First-principles data

With rev-vdW-DF2, we obtain for the hafnium oxide HfO<sub>3</sub> [Cmcm, no. 63] (biaxially strained by -0.5% in the (010) plane) (remark: doubtful) a direction-averaged hole mass m<sub>h</sub> (harmonic mean) of 3.371 m₀. With HSE06+D3(BJ), we obtain for C<sub>5</sub>H<sub>5</sub>NO<sub>3</sub>S [P2<sub>1</sub>/c, no. 14] (under an applied pressure of 4 GPa) a calculated lowest direct band-gap energy E<sub>dir</sub> of 4.218 eV.